Calculated properties

We ran HSE06 hybrid DFT on Fe2OsCl8 (space group #1) and found that its sizes of the largest moments within atomic spheres (Fe) is 3.55 μB, its sizes of the largest moments within atomic spheres (Os) is 1.22 μB and its sizes of the largest moments within atomic spheres (Cl) is 0.11 μB.
We ran HSE06 hybrid DFT on Ba2PdIrO6 (space group #12) and found that its sizes of the largest moments within atomic spheres (Ir) is 0.54 μB.
When SmUO4 (space group R-3m) is calculated with HSE06 hybrid DFT (remark: 4f moments left out), the sizes of the largest moments within atomic spheres (U) is 0.86 μB.
When BaCo(CO3)F2 (space group P63) is calculated with HSE06 hybrid DFT, the sizes of the largest moments within atomic spheres (Co) is 2.58 μB.
We ran HSE06 hybrid DFT on Ba2Fe2AlF11 (space group P32) and found that its sizes of the largest moments within atomic spheres (Fe) is 3.42 μB.
When Sc3CoSi2 (space group #62) is calculated with HSE06 hybrid DFT, the sizes of the largest moments within atomic spheres (Co) is 1.47 μB and the sizes of the largest moments within atomic spheres (Sc) is 0.22 μB.
We ran HSE06 hybrid DFT on 2H-TaTe2 and found that its sizes of the largest moments within atomic spheres (Ta) is 0.42 μB.
We ran HSE06 hybrid DFT on MgTi3O6 (space group R-3) and found that its sizes of the largest moments within atomic spheres (Ti) is 0.45 μB.
When CaCuMg6O8 (space group #123) is calculated with HSE06 hybrid DFT, the sizes of the largest moments within atomic spheres (Cu) is 0.76 μB.
We ran HSE06 hybrid DFT on Li2V(CO3)2 (space group #14) and found that its sizes of the largest moments within atomic spheres (V) is 2.27 μB.
We ran HSE06 hybrid DFT on Tl2NiMn2O6 (space group #148) and found that its sizes of the largest moments within atomic spheres (Mn) is 2.69 μB and its sizes of the largest moments within atomic spheres (Ni) is 1.64 μB.
We ran HSE06 hybrid DFT on Ac2ZnFeO6 (space group #12) and found that its sizes of the largest moments within atomic spheres (Fe) is 3.62 μB.
When PbSc3(BO3)4 (space group #155) is calculated with HSE06 hybrid DFT, the sizes of the largest moments within atomic spheres (Pb) is 0.17 μB.
When monoclinic WO2 (space group P21/c) is calculated with HSE06 hybrid DFT, the sizes of the largest moments within atomic spheres (W) is 0.42 μB.
When Cr2NbV3(PO4)6 (space group #1) is calculated with HSE06 hybrid DFT, the sizes of the largest moments within atomic spheres (Cr) is 3.26 μB and the sizes of the largest moments within atomic spheres (V) is 1.52 μB.
We ran HSE06 hybrid DFT on SrIrF6 (space group #225) and found that its sizes of the largest moments within atomic spheres (Ir) is 0.54 μB.
We ran HSE06 hybrid DFT on Ga2UBr6 (space group #14) and found that its sizes of the largest moments within atomic spheres (U) is 1.94 μB.
When Ag2ZnF5 (space group #63) is calculated with HSE06 hybrid DFT, the sizes of the largest moments within atomic spheres (Ag) is 0.33 μB.
When RhCu5Au4 (space group #123) is calculated with HSE06 hybrid DFT, the sizes of the largest moments within atomic spheres (Rh) is 0.87 μB.
We ran HSE06 hybrid DFT on PaZrMoO6 (space group #163) and found that its sizes of the largest moments within atomic spheres (Mo) is 1.84 μB.
We ran HSE06 hybrid DFT on Tl2ReO2F4 (space group #12) and found that its sizes of the largest moments within atomic spheres (Re) is 0.45 μB.
When Fr3Cu2Cl8 (space group C2/m) is calculated with HSE06 hybrid DFT, the sizes of the largest moments within atomic spheres (Cu) is 0.73 μB and the sizes of the largest moments within atomic spheres (Cl) is 0.17 μB.
When GdMo5O8 (space group #14) is calculated with HSE06 hybrid DFT, the sizes of the largest moments within atomic spheres (Gd) is 6.88 μB and the sizes of the largest moments within atomic spheres (Mo) is 1.25 μB.
We ran HSE06 hybrid DFT on Tl2MnGeF6 (space group #225) and found that its sizes of the largest moments within atomic spheres (Mn) is 4.25 μB.
When K2ReS4 (space group #11) is calculated with HSE06 hybrid DFT, the sizes of the largest moments within atomic spheres (Re) is 0.46 μB.
When PbCuOsO5 (space group #15) is calculated with HSE06 hybrid DFT, the sizes of the largest moments within atomic spheres (Cu) is 0.59 μB, the sizes of the largest moments within atomic spheres (Os) is 0.47 μB and the sizes of the largest moments within atomic spheres (O) is 0.12 μB.
We ran HSE06 hybrid DFT on K3NaOs2O8 (space group P-3m1) and found that its sizes of the largest moments within atomic spheres (Os) is 0.69 μB and its sizes of the largest moments within atomic spheres (O) is 0.18 μB.
When 4Hc-TaSe2 is calculated with HSE06 hybrid DFT, the sizes of the largest moments within atomic spheres (Ta) is 0.44 μB.
We ran HSE06 hybrid DFT on FeRuO4 (space group #109) and found that its sizes of the largest moments within atomic spheres (Fe) is 3.96 μB, its sizes of the largest moments within atomic spheres (Ru) is 1.51 μB and its sizes of the largest moments within atomic spheres (O) is 0.16 μB.
We ran HSE06 hybrid DFT on Cs3Ca2CuCl9 (space group #12) and found that its sizes of the largest moments within atomic spheres (Cu) is 0.72 μB.
When K2SbF6 (space group #136) is calculated with HSE06 hybrid DFT, the sizes of the largest moments within atomic spheres (Sb) is 0.18 μB.
When Li2AgHgF8 (space group P-1) is calculated with HSE06 hybrid DFT, the sizes of the largest moments within atomic spheres (Hg) is 0.35 μB and the sizes of the largest moments within atomic spheres (F) is 0.16 μB.